Simulation summary

Within r2SCAN+rVV10, the etch step H(g) → H (on the site's neighbour Si), with the surface's Si-Si parted (the first reaction of H• near the Si-Si chain bond of (*Si)(*SiH)2SiH) on H/Si(110) at a coverage of one H on every top-layer Si atom (computational cell spanning 1.25 nm² in the surface plane) (remark: its k-points omit Γ, so the gap may be too wide) is found to have a highest occupied level of the slab relative to the vacuum level before reaction of -5.31 eV and an E_LUMO (slab, before reaction, vs. vacuum) of -3.23 eV.

a single Ru adatom on two layers of pseudomorphic Ti on Ta(110) was studied in PBEsol (remark: the added element's arrangement is assumed), where its energy change for site exchange with a surface atom equals -0.537 eV.

Within HSE06, C interstitial near the interface of SiO₂ on both c-plane faces of 4H-SiC (model no. 3) (4.8 Å inside the a-SiO₂ layer from interface 1, the (0001) Si face of 4H-SiC, (1 O, 1 Si) bonding in the +2 charge state, (1 O, 2 Si) in the -2 charge state) (remark: one site in one model; one charge is only metastable; includes a wider rearrangement of the stack; the defect moves or rebonds away from this site; its depth differs with its charge; this method missed its lab check; includes rebonding) is found to have a vertical transition level for charge -1 to 0 above the VBM of 4H-SiC of 1.32 eV, a lattice relaxation energy following the vertical -1 → 0 transition of 2.09 eV and an offset ΔQ of the potential energy minima in the configuration coordinate diagram, 0/-1 of 16.0 amu^½ Å.

Within CCSD(T)//ωB97X-D3(BJ), the PH₂ + NiPr₂ dissociation channel of the isolated PH₂(NiPr₂) molecule (remark: not checked against measurements) is found to have a bond dissociation energy at 0 K of 2.72 eV.

The reaction Sr-O + H2 → Sr-H + H-O of one molecule with one Sr-O bond in amorphous SrTiO3 (at one 2.36 Å bond picked as typical, with the attacked Sr bonded to 8 O, and the leaving O to 1 Ti and 3 Sr at angles of 102°, 110° and 118° to the bond) was studied in rev-vdW-DF2 on r2SCAN+rVV10 geometries (remark: not checked against measurements; a learned potential made the glass; the search is unsure in glasses with a metal), where its E(pre-reaction complex) − E(empty glass) − E(free molecule) equals 0.16 eV.

Pdᵢ in hexagonal InN was studied in r2SCAN (remark: this charge state isn't settled), where its nearest-neighbour distance dNN of Pd (neighbour: N), charge +2 equals 2.27 Å.

the reaction CoCp(CO)2* → Co(CO)2* + (Cp)* on Co/Si-terminated CoSi(100) precovered with 5.1 CH3 per nm² (1.56 nm² of surface per periodic cell) was studied in r2SCAN+rVV10//rev-vdW-DF2 (remark: the same calculation in rev-vdW-DF2 missed its lab check on clean surfaces' barriers; DFT didn't follow the whole path; the slab's lower magnetic state isn't used), where its energy barrier for the surface reaction from the adsorbed initial state equals 1.49 eV and its ETS relative to the gas-phase reactant equals -0.38 eV.

Within r2SCAN, a single interstitial La atom in a-GeO₂ (charge: +1, configurational average over supercells) (remark: a learned potential made the glass; charge or spin leaves the guest in some cells) is found to have a Bader charge of La at the migration saddle point of 2.29 e, a M_tot (migration transition state) of 0.0 Bohr magnetons, a NN distance of La (migration transition state, TS) of 2.10 Å and a glass strain energy at the top of the migration barrier of 7.76 eV.

An In atom (bonded to 5 O; 3.75 Å from the defect) at an O vacancy (charge +2; the missing O was bonded to 1 In and 3 Zn; nearest metals Zn at 2.2 Å, In at 2.2 Å, Zn at 2.3 Å, Zn at 2.3 Å and In at 2.8 Å) in amorphous InGaZnO_x (In/Ga/Zn molar ratio 5/1/3) was studied in r2SCAN (remark: such values missed their lab check, which had only other elements; a learned potential made the glass), where its ¹¹⁵In NQCC (C_Q) equals -135 MHz and its quadrupolar asymmetry parameter ηQ equals 0.41.

Within rev-vdW-DF2, an ordered monolayer of the alkyne C20H38 (Ge-H* + R-C≡CH → Ge-CH=CHR*, R = octadecyl) on Ge(111), with one H on each top Ge atom (3.61 molecules per nm², 1 per cell) (remark: this kind of calculation missed its lab check; such tilts were far too large) is found to have a chain tilt with respect to the substrate normal of 52 degrees.

Within LAK on r2SCAN geometries, an O atom (of a hydroxyl; neighbours Zn at 1.99 Å (which has 4 O), Ga at 2.01 Å (4 O), Zn at 2.25 Å (4 O); H at 0.992 Å; 0.99 Å from the defect) at interstitial H (charge +1; as a hydroxyl; nearest metals Zn at 2.4 Å, Ga at 2.4 Å, Zn at 2.6 Å, In at 2.7 Å and Ga at 3.3 Å) in amorphous In-Ga-Zn oxide (In:Ga:Zn = 1:1:4) (remark: such values missed their lab check; a learned potential made the glass; includes a lasting rearrangement of the glass; the sign means little, as η is near 1) is found to have a ¹⁷O QCC (C_Q) of -5.05 MHz and a quadrupolar asymmetry parameter ηQ of 0.94.

Pd(Zr) in HfZrO₄ (space group Cmmm) was studied in r2SCAN, where its Bader charge on Pd for defect charge state q = 0 equals 1.57 e, its Bader charge on Pd for defect charge state q = -1 equals 1.36 e, its Bader charge on Pd for defect charge state q = -2 equals 1.13 e, its Bader charge on Pd for defect charge state q = -3 equals 0.69 e and its Bader charge on Pd for defect charge state q = -4 equals 0.11 e.